DFT results

formula & case & theory & remark & result \\
\hline
β-Si3N4(0001) (6.0 NH2/nm², 6.0 NH/nm²) & F atom (no bond to the surface; accepting 3 H bonds from N) of reacted ClF3 (split into ClF2 (with no bond to the surface) and F (on N)), surface coverage 0.67 nm⁻² & HSE06 ΔSCF on r2SCAN+rVV10 geometries & not checked against measurements; other products may be lower & core-level F 1s binding-energy shift (relative to F bonded to Cl in gaseous ClF3, the mean over its unlike such atoms) -5.77 eV \\
adsorbate-free β-Ga2O3(010) & F atom (in C5HF6O2; bonded to C; F-C 1.33 Å; one of 3 alike) of reacted hexafluoroacetylacetone (enol) (split into C5HF6O2 (on Ga and O) and H (on O)), surface coverage 0.73 nm⁻² & PBEsol ΔSCF on r2SCAN+rVV10 geometries & not checked against measurements; the surface is metastable, as it has a lower form; other products may be lower & core-level F 1s binding-energy shift (relative to F bonded to C in gaseous Hhfac, 1.34 Å from its heavy neighbour) -0.44 eV \\
bare W(110) & F atom (bonded to 2 W of the surface) of reacted NF3 (split into N (on W) and 3 × F (on W)), coverage 0.88 per nm² & RPBE ΔSCF on r2SCAN+rVV10 geometries & not checked against measurements; other products may be lower & core-level F 1s binding-energy shift (relative to F bonded to N in gaseous NF3, after adding the adsorbate-free surface's work function) -5.59 eV \\
Mo(110) (clean surface) & F atom (bonded to W, and to Mo of the surface; one of 3 alike) of intact adsorbed WF6, surface coverage 0.89 nm⁻² & r2SCAN ΔSCF on r2SCAN+rVV10 geometries & not checked against measurements; partly dissociated, with a bond stretched by over 18%; at best metastable, as a reacted form is lower & core-level F 1s binding-energy shift (relative to F bonded to W in gaseous WF6, after adding the adsorbate-free surface's work function) -4.03 eV; initial-state part of the F 1s shift (relative to F bonded to W in gaseous WF6, after adding the adsorbate-free surface's work function) -1.14 eV; final-state (screening) part of the F 1s shift (relative to F bonded to W in gaseous WF6, after adding the adsorbate-free surface's work function) -2.89 eV \\